DFT results

## cubic diamond (carbon), In at a substitutional site (InC), charge +1, spin 1, about C3v symmetry, nucleus: C with 4 C at 1.52 to 1.55 Å, 2.28 Å from the atom with the most spin, mean of 6 alike
PBEsol on HSE06 geometries results
isotropic HFCC for ¹³C: 8.96 MHz
b(¹³C) (where A∥ = a + 2b): 2.53 MHz
spin density integrated over the atom's Voronoi cell: 0.037 electrons